DFT results

bare Ta(110) slab, surface Ta atom (bonded to 10 Ta, and to 2 Cl and W of the adsorbate; 0.2 Å above the adsorbate-free surface's top heavy atom) beside reacted WCl5 (split into ClW (on Ta) and 4 × Cl (on Ta)), coverage 0.81 per nm²; r2SCAN+rVV10 (remark: other products may be lower); minimum Ta–Ta bond length 2.91 angstrom; longest Ta-Ta bond distance 3.45 angstrom; smallest r(Ta–Cl) to the adsorbed species 2.60 angstrom; maximum Ta–Cl bond distance to the adsorbate 2.64 angstrom; length of the Ta-W bond to the adsorbed species 2.72 angstrom